Calculated properties

Q: What does DFT-r2SCAN give for F on O's site in amorphous In-Zn oxide (In:Zn = 1:1) (mean over sites) (remark: a learned potential made the glass; not checked against measurements; a lower hop is often missed; one hop doesn't show how mobile it is; the sites that gave a value needn't be typical)?
A: The minimum single-hop activation energy for F migration, q = +1 is 1.67 eV.

Q: What does HSE06 (relaxed in HSE06) give for chlorine interstitial defect in amorphous In-Ga-Zn oxide of metal composition In:Ga:Zn = 10:1:1 (site average) (remark: a learned potential made the glass; not checked against measurements; a lower hop is often missed; one hop doesn't show how mobile it is)?
A: The minimum single-hop activation energy for Cl migration, q = -1 is 1.88 eV.

Task: estimate the HISS result for oxygen interstitial in a-Ga2O3 (site average) (remark: a learned potential made the glass; not checked against measurements; it may sooner change its charge at most sites; a lower hop is often missed).
Answer: lowest single-hop barrier (charge 0, the O-O bond passes to another pair of O) 1.81 eV

Q: What does DFT-HSE06 give for interstitial oxygen in amorphous indium gallium oxide (In:Ga = 3:1) (mean over 3 sites with 4 In around the defect's anion) (remark: a learned potential made the glass; not checked against measurements; it may sooner change its charge at some sites; a lower hop is often missed)?
A: The lowest single-hop barrier (charge -2, the spare oxide ion moves on) is 1.14 eV.

Q: What does DFT-r2SCAN give for interstitial H in amorphous In-Hf oxide (In:Hf = 5:1) (mean over sites) (remark: a learned potential made the glass; not checked against measurements; in r2SCAN it would probably ionise first at some sites)?
A: The minimum single-hop migration barrier of H among metal sites, q = -1 is 0.88 eV.

Q: What does DFT-HSE06 give for interstitial H in amorphous Sn-Zn oxide (Sn:Zn = 2:1) (mean over 4 sites with 1 Sn + 1 Zn around the site) (remark: a learned potential made the glass; not checked against measurements; in r2SCAN it would probably ionise first at most sites; a larger cell would probably lower r2SCAN's barrier at some sites)?
A: The minimum single-hop migration barrier of H among metal sites, q = -1 is 0.76 eV.

Task: estimate the DD-PBE0 result for oxygen interstitial defect in amorphous In-Ga-Zn oxide of metal composition In:Ga:Zn = 5:1:3 (site average) (remark: a learned potential made the glass; not checked against measurements; it may sooner change its charge at most sites; a lower hop is often missed).
Answer: lowest single-hop barrier (charge -2, the spare oxide ion moves on) 0.99 eV and lowest single-hop barrier (charge 0, the O-O bond passes to another pair of O) 1.46 eV

Q: What does HISS give for interstitial N2 in amorphous Ga-Zn-O (Ga:Zn = 1:5) (average over sites adjacent to voids) (remark: a learned potential made the glass; not checked against measurements; a lower hop is often missed; one hop doesn't show how mobile it is)?
A: The lowest activation barrier ΔE‡ for single-step N2 migration (charge 0) is 1.62 eV.